BaAgScTe3 in P21/m | r²SCAN+rVV10 | energy above hull: 0.0 meV/atom | cohesive energy: 4.22 eV/atom | density: 6.01 g/cm³ | formation energy with spin-orbit coupling: -1.358 eV/atom
(NH4)2Fe(C2O4)Cl3·2H2O in P21/m | r²SCAN+U+rVV10 | energy of formation: -0.9 eV per atom